Simulation summary

Q: What does r2SCAN give for MgPt₃ (space group #139)?
A: The lattice constant a is 3.952 Å and the lattice constant c is 15.61 Å.

Task: estimate the r2SCAN result for Ti substituting for Sb in rhombohedral Sb (space group R-3m) (1 in 32).
Answer: lattice constant a 4.310 Å, lattice constant c 11.51 Å, mean dopant-site bond length (CN = 6) 2.914 Å and ΔV/V (per-atom volumes) -2.273 %

Task: estimate the r2SCAN result for As-site Se (Se_As) (site 1 of 3) in AgAs₃Ge₂ (space group #9) (site fraction 1/18).
Answer: lattice constant a 7.011 Å, b 12.34 Å, lattice constant c 7.051 Å, mean dopant-site bond length (CN = 4) 2.605 Å and ΔV/V (per-atom volumes) 0.960 %

Q: What does r2SCAN give for In-site Cd (Cd_In) (site 2 of 3) in In₂Pt₃ (space group #194) (site fraction 1/16)?
A: The lattice constant a is 5.606 Å, the lattice constant c is 13.86 Å, the mean dopant-site bond length (CN = 6) is 2.772 Å and the ΔV/V (per-atom volumes) is 0.029 %.